DFT results

[hybrid DFT (HSE06)] Ti_Si close to the SiO2–Si3N4 interface, 1.1 Å into the amorphous SiO2 from interface 2, at a site bonded to 1 N + 3 O, Fermi level at the VBM of amorphous Si3N4, against hcp Ti and Si (remark: one site in one model; a hybrid's energy for a metal is a doubtful reference; not checked against measurements): defect formation energy in charge state 0 = -0.66 eV, defect formation energy in charge state -1 = 2.13 eV
[rev-vdW-DF2] α-cristobalite SiO2(101) with 4.9 single silanols per nm², band of the C-C stretch of CH bonded to two C and Hf (mixed with the bend of CH bonded to two C and Hf; C-C stretch of CH3 bonded to C; the highest in wavenumber of 3 such; 2 modes per cell) at the reacting site after the step O-H* + Hf(MeCp)2Me(OMe) → O-Hf(MeCp)2(OMe)* + CH4, 1.6 nm² cell (remark: such values missed their lab check in r2SCAN+rVV10; the product may have lower forms): intensity-weighted harmonic frequency ΣI_iω_i/ΣI_i = 1489 cm-1
[optB88-vdW//rev-vdW-DF2] the reaction Al(CH3CH(CH2)CH3)3* → Al(CH3CH(CH2)CH3)2* + CH3CH(CH2)CH3* on Al-terminated θ-CuAl2(001) precovered with 1.6 acac per nm², 1.83 nm² cell, acac: acetylacetonate (remark: the same calculation in rev-vdW-DF2 missed its lab check on clean surfaces' barriers; any barrier to entering the layer is left out; only an estimate, as no saddle converged): E_TS − E(gas-phase reactant) = -0.86 eV
[rev-vdW-DF2] atomic Cl adsorbed on Si-terminated C54-TiSi2(111) precovered with 10.3 CH3 per nm², cell cross-section 1.36 nm^2 (remark: the surface itself rearranges; the layer rearranges into a higher form than its reference, and a lower one may exist; an adsorbed state may be short-lived; the layer has a lower arrangement that the search missed; may include a further rebuilding of the surface): q_Bader(ads) = -0.72 e, ΔΦ (after minus before adsorption) = 0.38 eV, highest-frequency harmonic mode of the adsorbate = 213 cm-1
[DFT (r2SCAN)] GaP in F-43m, in shear on (111) along [-1-12], other stresses relaxed: strain energy at 35% shear strain = 390.7 meV per atom
[rev-vdW-DF2] NH2/H-terminated GaN(10-10) (one NH2 on each surface Ga, one H on each surface N), band of the Ga-N stretch of NH2 bonded to Ga and Hf (mixed with the Ga-N stretch of NH bonded to Ga and Hf; Hf-N stretch of NH bonded to Ga and Hf; one mode per cell) at the reacting site after the step N-H* + HfCl4 → N-HfCl3* + HCl, supercell cross-section 1.0 nm² (remark: the product may have lower forms): harmonic normal-mode frequency = 510 cm-1
[DFT (r2SCAN)] amorphous In-Ga-Zn oxide (In:Ga:Zn = 1:1:4), O atom (of a hydroxyl; neighbours Zn at 2.05 Å (which has 4 O), Zn at 2.12 Å (5 O), Zn at 2.13 Å (5 O); H at 0.965 Å; 0.97 Å from the defect) at interstitial H (charge -1; as a hydroxyl; nearest metals Zn at 2.5 Å, Zn at 2.5 Å, In at 2.7 Å, Zn at 2.7 Å and Zn at 2.8 Å) (remark: such values missed their lab check; a learned potential made the glass; metals trap two of the electrons, and in HSE06 such forms are almost never as stable as charge +1; includes a lasting rearrangement of the glass): ¹⁷O quadrupole coupling C_Q (eQV_zz/h) = -7.34 MHz, η_Q = 0.34
[hybrid DFT (HSE06)] cubic diindium trioxide, selenium-on-oxygen substitution (Se_O), total spin moment of 1 μB in the +3 charge state and 0 μB in the +2 charge state, with a metastable structure in the +3 charge state (remark: it has rearranged away from the named sites; one charge is never the lowest (negative U); from an extrapolated curve; such barriers missed their lab check, and real ones can be far lower): classical e⁻ capture barrier (CCD curve crossing, q_initial = +3) = 0.46 eV